{"compound": "beta-tellurium trioxide", "system": "-1.5% equibiaxial strain in (11-20)", "method": "MS-B86bl", "energy relative to the unstrained structure [meV/atom]": 5.744, "mean biaxial stress (tension positive) [GPa]": -4.672}
{"compound": "BeS", "space_group": "P-3m1", "system": "-3% biaxial strain in the (0001) plane", "method": "PBEsol+D3(BJ)", "energy relative to the unstrained structure [meV/atom]": 19.91, "mean biaxial stress (tension positive) [GPa]": -7.623}
{"compound": "silver aluminium sulfide", "space_group": "P3m1", "system": "(10-10) biaxial strain, ε∥ = +1%, ε⊥ = 0", "method": "PBEsol", "energy relative to the unstrained structure [meV/atom]": 2.314, "mean biaxial stress (tension positive) [GPa]": 2.124}
{"compound": "ScAl2N3", "space_group": "I-4m2", "system": "-1% uniaxial strain along [001]", "method": "BEEF-vdW", "energy relative to the unstrained structure [meV/atom]": 0.549, "applied uniaxial stress (σ > 0 for tension) [GPa]": -1.335}
{"compound": "CuPt-ordered GaAlAs2", "space_group": "R3m", "system": "+1.5% equibiaxial strain in (0001)", "method": "r2SCAN", "energy relative to the unstrained structure [meV/atom]": 5.216, "mean biaxial stress (tension positive) [GPa]": 2.450}
{"compound": "GaAl3N3As", "space_group": "P3m1", "system": "-2.4% equibiaxial strain in (0001)", "method": "r2SCAN", "remark": "doubtful", "energy relative to the unstrained structure [meV/atom]": 12.06}
{"compound": "Ga3AlP4 (gallium aluminum phosphide)", "space_group": "P-4m2", "system": "(001) biaxial strain, ε∥ = +1.5%, ε⊥ = 0", "method": "LAK", "energy relative to the unstrained structure [meV/atom]": 6.382, "mean biaxial stress (tension positive) [GPa]": 2.921}
{"compound": "HP3-silicon disulfide", "system": "-0.8% equibiaxial strain in (001)", "method": "PET-OMat-S (machine-learned potential)", "energy relative to the unstrained structure [meV/atom]": 0.195, "mean biaxial stress (tension positive) [GPa]": -0.168}
{"compound": "MgMnC2O6", "space_group": "R-3", "system": "-0.5% equibiaxial strain in (10-10)", "method": "PET-OMat-S (machine-learned potential)", "energy relative to the unstrained structure [meV/atom]": 0.288, "mean biaxial stress (tension positive) [GPa]": -0.914}
{"compound": "RuAsTe", "space_group": "P21/c", "system": "+5.4% shear strain between [100] and [010]", "method": "BEEF-vdW", "energy relative to the unstrained structure [meV/atom]": 16.65, "tangential stress [GPa]": 4.777}
{"compound": "zinc-blende ZnS", "space_group": "F-43m", "system": "uniaxial strain ∥ [110]: +2%", "method": "PBEsol", "energy relative to the unstrained structure [meV/atom]": 2.108, "applied uniaxial stress (σ > 0 for tension) [GPa]": 1.855}
{"compound": "MgCd5S6 (magnesium cadmium sulfide)", "space_group": "Cm", "system": "-1.2% equibiaxial strain in (010)", "method": "BEEF-vdW", "energy relative to the unstrained structure [meV/atom]": 2.201, "mean biaxial stress (tension positive) [GPa]": -0.966}
{"compound": "Cu-Al compound CuAl", "space_group": "Pm-3m", "system": "+1.6% equibiaxial strain in (001)", "method": "HSE06", "remark": "doubtful", "energy relative to the unstrained structure [meV/atom]": 1.125}
{"compound": "disilver trioxide", "space_group": "Fdd2", "system": "uniaxial strain ∥ [001]: +3%", "method": "SevenNet-l3i5+D3(BJ) (machine-learned potential)", "energy relative to the unstrained structure [meV/atom]": 1.452, "applied uniaxial stress (σ > 0 for tension) [GPa]": 1.153}
{"compound": "TaFePtPd", "space_group": "I-4m2", "system": "+2% biaxial strain in the (001) plane, other dimensions held", "method": "EAM (force field)", "remark": "doubtful: it relaxed to a cell whose proportions differ from the given one's by over 8%", "energy relative to the unstrained structure [meV/atom]": 15.29, "mean biaxial stress (tension positive) [GPa]": 7.901}
{"compound": "Ga3AlAsSb3", "space_group": "Pmm2", "system": "-2.4% equibiaxial strain in (100)", "method": "PBEsol", "energy relative to the unstrained structure [meV/atom]": 11.83, "mean biaxial stress (tension positive) [GPa]": -2.974}
{"compound": "Au2AsPO8", "space_group": "C2", "system": "uniaxial strain ∥ [010]: +2.4%", "method": "SCAN+rVV10", "remark": "doubtful: it relaxed to a cell whose proportions differ from the given one's by over 8%", "energy relative to the unstrained structure [meV/atom]": -0.003, "applied uniaxial stress (σ > 0 for tension) [GPa]": 0.155}
{"compound": "V-Rh compound VRh", "space_group": "Cmmm", "system": "(100) biaxial strain, ε∥ = +4.5%, ε⊥ = 0", "method": "SevenNet-0 (machine-learned potential)", "energy relative to the unstrained structure [meV/atom]": 70.46, "mean biaxial stress (tension positive) [GPa]": 16.46}
{"compound": "hafnium titanate", "space_group": "I41md", "system": "uniaxial strain ∥ [001]: +2.4%", "method": "PET-OMat-S+D3(BJ) (machine-learned potential)", "energy relative to the unstrained structure [meV/atom]": 7.561, "applied uniaxial stress (σ > 0 for tension) [GPa]": 8.664}
{"compound": "ScAlN2 (scandium aluminum nitride)", "space_group": "P-4m2", "system": "(110) biaxial strain, ε∥ = +2%, ε⊥ = 0", "method": "PBEsol", "energy relative to the unstrained structure [meV/atom]": 10.31, "mean biaxial stress (tension positive) [GPa]": 6.695}
{"compound": "CrRh2", "space_group": "P63/mmc", "system": "-1% biaxial strain in the (11-20) plane", "method": "SevenNet-l3i5 (machine-learned potential)", "energy relative to the unstrained structure [meV/atom]": 2.348, "mean biaxial stress (tension positive) [GPa]": -2.816}
{"compound": "SnSi2 (tin silicide)", "space_group": "P3m1", "system": "(0001) biaxial strain, ε∥ = +3.6%, ε⊥ = 0", "method": "N12", "energy relative to the unstrained structure [meV/atom]": 31.71, "mean biaxial stress (tension positive) [GPa]": 5.485}
{"compound": "NiAs-type magnesium telluride", "space_group": "P63/mmc", "system": "+3% equibiaxial strain in (11-20)", "method": "r2SCAN", "energy relative to the unstrained structure [meV/atom]": 13.42, "mean biaxial stress (tension positive) [GPa]": 2.622}
{"compound": "orthorhombic lanthanum yttrium oxide", "space_group": "Pnma", "system": "+2.4% equibiaxial strain in (001)", "method": "r2SCAN", "energy relative to the unstrained structure [meV/atom]": 12.15, "mean biaxial stress (tension positive) [GPa]": 5.162}